A nanosheet of ordered In0.5Ga0.5S (two layers, turned 180°, S over a hollow) was studied in r2SCAN+D3(BJ) (remark: doubtful), where its ionization energy equals 5.87 eV. A nanosheet of InS (two layers, turned 180°, S over a hollow) was studied in DFT-HSE06, where its ionization energy equals 6.55 eV. A sheet of ScBiSe2Te (two layers, turned 180°, Te over a deeper Se) was studied in PBE+D3(BJ) (remark: doubtful), where its ionization energy equals 6.19 eV. Within PBE+D3(BJ), a sheet of InGaSSe (two layers, turned 180°, S over Ga) (remark: doubtful) is found to have an ionization energy of 5.29 eV. Within r2SCAN+D3(BJ), a sheet of SnS2 (two layers, parallel, S over Sn) is found to have an ionization energy of 7.07 eV. Within r2SCAN+rVV10, a nanosheet of WSTe (two layers, turned 180°, S over W) (remark: doubtful) is found to have an ionization energy of 3.19 eV. A nanosheet of CdCl2 (two layers, parallel, Cl over a deeper Cl) was studied in PBEsol+D3, where its ionization energy equals 8.04 eV. Within optB86b-vdW, a nanosheet of InSe is found to have an ionization energy of 6.15 eV. Within HSE06@PBE, a nanosheet of MoTe2 (two layers, turned 180°, Te over Te) (remark: doubtful: the step to a band edge, which was taken from another method's bands, may not hold here) is found to have an ionization energy of 4.98 eV. A nanosheet of MoS2 (two layers, parallel, S over a hollow) was studied in rev-vdW-DF2 (remark: doubtful), where its ionization energy equals 5.55 eV. Within rSCAN, a sheet of Ga2SeS (two layers, turned 180°, S over Se) (remark: doubtful) is found to have an ionization energy of 5.88 eV. A nanosheet of CdI2 was studied in PBE+D3(BJ), where its ionization energy equals 6.28 eV. Within PBE+D3(BJ), a nanosheet of MoSe2 (two layers, parallel, Se over Se) is found to have an ionization energy of 5.26 eV. A nanosheet of PtSe2 (two layers, parallel, Se over a deeper Se) was studied in DFT (LDA), where its ionization energy equals 4.95 eV. Within DFT-HSE06, a nanosheet of GaSe (two layers, parallel, Se over Ga) is found to have an ionization energy of 5.97 eV. Within DFT-r2SCAN, a nanosheet of BiSnSbS4 (two layers, turned 180°, S over a deeper S) (remark: doubtful) is found to have an ionization energy of 5.82 eV.